Simulation summary

We ran r2SCAN+rVV10 on a surface Ni atom (bonded to 4 Si, and to C and Ni of the adsorbate; 0.3 Å above the adsorbate-free surface's top heavy atom) beside intact adsorbed Ni(CO)4 on clean NiSi(010) surface (indexed in Pnma with b as the shortest axis) (coverage = 0.89/nm2) (remark: the thin slab distorts; the surface is metastable, as it has a lower form; partly dissociated, with a bond stretched by over 18%; at best metastable, as a reacted form is lower) and found that its smallest bond length d(Ni–Si) is 2.29 Å, its maximum Ni–Si bond length is 2.40 Å, its r(Ni_surf–C_ads) is 1.82 Å and its nickel–nickel bond length to the adsorbed species is 2.44 Å.